Calculated properties

We ran r2SCAN+D4 on Nb2Te in P4/nmm and found that its calculated electronic band gap is 0.00 eV.
When CdAl2SnAs4 in I-42m is calculated with r2SCAN+rVV10, the magnetization M is 0.00 μB/atom.